DFT results

We ran ωB97X-D3(BJ) on the gas-phase protolysis Pt(CH3)3Cp + HBr → Pt(CH3)2CpBr + CH4 and found that its transition-state entropy at 298 K and 1 bar (relative to the separated reactants, singlet path, step 1 of 2) is -162.3 J/(mol K) and its zero-point contribution to the transition-state enthalpy (relative to the separated reactants, singlet path, step 1 of 2) is 3.8 kJ/mol.
We ran transition-state theory with Eckart tunneling on r2SCAN-D4//ωB97X-D3(BJ) on the gas-phase oxygen transfer NbHCp2 + N2O → NbH(O)Cp2 + N2 (remark: the same calculation in ωB97M-V missed its lab check on rates; needs a change of spin, so may be far slower; a far lower saddle may exist; overstated, as the saddle lies below the reactants) and found that its log10 of the rate constant in cm³ molecule⁻¹ s⁻¹ (100 °C, singlet path, high-pressure limit) is -9.4, its log10 of the rate constant in cm³ molecule⁻¹ s⁻¹ (200 °C, singlet path, high-pressure limit) is -9.4, its log10 of the rate constant in cm³ molecule⁻¹ s⁻¹ (300 °C, singlet path, high-pressure limit) is -9.4 and its log10 of the rate constant in cm³ molecule⁻¹ s⁻¹ (400 °C, singlet path, high-pressure limit) is -9.4.
When an O atom (bonded to 4 Zn; 2.90 Å from the defect) at an O vacancy holding two H (charge 0; as two H on metals; the missing O was bonded to 1 Ga and 3 Zn; nearest metals Ga at 1.8 Å, Zn at 2.0 Å, Zn at 2.7 Å, Zn at 2.8 Å and Zn at 3.1 Å) in amorphous gallium zinc oxide with an atomic Ga:Zn ratio of 1:5 is calculated with DFT-r2SCAN (remark: such values missed their lab check; a learned potential made the glass), the quadrupole coupling C_Q of ¹⁷O is 2.89 MHz and the field-gradient asymmetry η is 0.78.
When a Cl atom (bonded to B, and to Zn of the surface; one of 2 alike) of intact adsorbed BCl3 on hydroxylated wz-ZnO(0001) (5.6 μ-OH nm⁻²) (surface concentration Γ = 0.92 nm⁻²) is calculated with r2SCAN+rVV10 (remark: the slab has an unscreened polarization field; at best metastable, as a reacted form is lower; a bond of the surface opens), the bond length Cl-B is 2.05 Å, the bond length Cl-Zn (to the surface) is 2.61 Å and the height above the adsorbate-free surface's top heavy atom is 1.1 Å.